* BaF2Fe2O7P2 (Pmmn): r2SCAN+U P–O nearest-neighbor distance 1.52 Å, Fe–O nearest-neighbor distance 2.03 Å, Fe–F nearest-neighbor distance 2.27 Å, Ba–O nearest-neighbor distance 2.72 Å